{"formula": "monoclinic SnSi3O8", "sg": "C2", "case": "at 3 GPa", "xc": "LDA", "electron band mass [m₀]": 0.56}